r²SCAN run on orthorhombic SrCu6Al in Immm finished: calculated bandgap = 0.0 eV
r²SCAN+U run on Rb2NaCeCl6 in Fm-3m finished: calculated bandgap = 2.1 eV
r²SCAN+rVV10 run on triclinic C13H14FeO5 in P-1 finished: calculated bandgap = 3.9 eV
r²SCAN+U run on monoclinic Sr2CrRuO6 in C2/m finished: calculated bandgap = 1.0 eV
r²SCAN run on tetragonal Sc2SbO2 in I4/mmm finished: calculated bandgap = 0.0 eV
r²SCAN run on monoclinic Ag2TcF7 in C2/c finished: calculated bandgap = 1.9 eV
HSE06 run on rhombohedral LaHBrCl in R3m finished: calculated bandgap = 5.2 eV
HSE06 run on orthorhombic Tl2InMoF6 in Pmmn finished: calculated bandgap = 2.8 eV
HSE06 run on Ba2CuAsP in Cmc21 finished: calculated bandgap = 0.0 eV
HSE06 run on rhombohedral Ca2LaSbO6 in R-3 finished: calculated bandgap = 5.6 eV
HSE06 run on tetragonal LaMnO4 in I41/amd finished: calculated bandgap = 3.1 eV
HSE06 run on monoclinic Cs7Cu6F19 in P21/c finished: calculated bandgap = 4.7 eV
r²SCAN run on Ni14RuGa in Amm2 finished: calculated bandgap = 0.0 eV
GW (G₀W₀@r²SCAN) run on rhombohedral Bi2SeS2 in R-3m finished: calculated bandgap = 1.4 eV
r²SCAN+U run on Ba2Mn2F11 in P32 finished: calculated bandgap = 1.4 eV
r²SCAN run on hexagonal Zr3PtAl3Ge2 in P-62m finished: calculated bandgap = 0.0 eV
r²SCAN run on orthorhombic CaAl4S7 in Pmn21 finished: calculated bandgap = 3.9 eV
HSE06 run on Tl2PbCeSe4 in P2/m finished: calculated bandgap = 0.7 eV
HSE06 run on monoclinic Sr2AlUS6 in P21/c finished: calculated bandgap = 2.3 eV
r²SCAN+rVV10 run on orthorhombic CrSbTe3 in Pnma finished: calculated bandgap = 0.7 eV
HSE06 run on monoclinic Li2Sb(CO3)(PO4) in P21/m finished: calculated bandgap = 5.5 eV
HSE06 run on Ca2Pt2Si in C2/c finished: calculated bandgap = 0.0 eV
HSE06 run on trigonal HgInI in P3m1 finished: calculated bandgap = 0.0 eV
r²SCAN run on tetragonal Nb5Mo in P4/mmm finished: calculated bandgap = 0.0 eV
HSE06 run on orthorhombic La3BiTe2 in Immm finished: calculated bandgap = 0.0 eV
HSE06 run on orthorhombic Ba2GaSbS5 in Pnma finished: calculated bandgap = 3.1 eV
r²SCAN+rVV10 run on rhombohedral Cs4Y3PaS8 in R-3m finished: calculated bandgap = 0.0 eV
r²SCAN run on monoclinic Y2Cu2Ga in C2/c finished: calculated bandgap = 0.0 eV
r²SCAN+rVV10 run on cubic Rb2NaLuI6 in Fm-3m finished: calculated bandgap = 3.8 eV
HSE06 run on rhombohedral ordered ZnSe0.25S0.75 in R3m finished: calculated bandgap = 2.7 eV
HSE06 run on monoclinic ordered KIn1.5Ga0.5Br3 in C2/m finished: calculated bandgap = 2.6 eV
HSE06 run on YCu3S3 in P-31m finished: calculated bandgap = 2.2 eV; vs lab value: YCu3S3 (trigonal, P-3): band gap = 1.78 eV (conductivity)